[DFT (PBEsol)] chalcopyrite CGSe, Pt dopant on a Cu site (PtCu), 25% Pt substitution: computed gap between filled and empty levels = 0.000 eV
[DFT (PBEsol)] Y7CoI12 (space group R-3), neutral I vacancy (VI) (site 1 of 2), 40-site supercell: computed gap between filled and empty levels = 0.000 eV
[DFT (PBEsol)] SnGe5 (space group P3m1): computed gap between filled and empty levels = 0.000 eV
[DFT (PBEsol)] HfTaS3Se, freestanding sheet: computed gap between filled and empty levels = 0.000 eV
[r2SCAN meta-GGA] TiGa2F8 (space group C2/m), Pb dopant on a Ga site (PbGa), 1/6 substitution: computed gap between filled and empty levels = 0.000 eV
[HSE06 hybrid DFT] In7AlP2Sb6 (space group Pm), Mg substituting for In (site 3 of 7), 1 in 14: computed gap between filled and empty levels = 0.000 eV
[vdW-DF3-opt2] FeSb4 (space group C222_1), neutral Fe self-interstitial (Fe(i)), 30-site supercell: computed gap between filled and empty levels = 0.000 eV
[r2SCAN meta-GGA] MgZrGe2O7 (space group C2), neutral O self-interstitial (O(i)), 33-site supercell: computed gap between filled and empty levels = 1.601 eV
[HSE06 hybrid DFT] Ga7As2Sb5 (space group Cm): computed gap between filled and empty levels = 0.100 eV
[vdW-DF] Y2Ni2O7 (space group Fd-3m), S dopant on an O site (SO) (next to 2 Ni), 1/28 substitution (remark: doubtful: the moment doesn't fit the electron count, so bands are partly filled on this k-mesh): computed gap between filled and empty levels = 0.000 eV
[HSE06 hybrid DFT] α-stannous selenide (space group Pnma), Cl dopant on a Se site (ClSe), 25% Cl substitution: computed gap between filled and empty levels = 0.000 eV
[HSE06 hybrid DFT] Al6Ge5 (space group R-3c), C dopant on an Al site (CAl), 4.17% C substitution: computed gap between filled and empty levels = 0.000 eV
[rev-vdW-DF2] In3N2P (space group R3): computed gap between filled and empty levels = 0.000 eV
[r2SCAN+D3(BJ)] BiInTe3 (space group P-1), neutral Bi-on-Te antisite (next to 3 Bi), 30-atom cell: computed gap between filled and empty levels = 0.000 eV
[DFT (PBEsol)] In3Ga3AlAs7 (space group P1): computed gap between filled and empty levels = 0.102 eV
[AM05] thortveitite-type Sc2Ge2O7 (space group C2/m), V substituting for Ge, 25% V: computed gap between filled and empty levels = 0.000 eV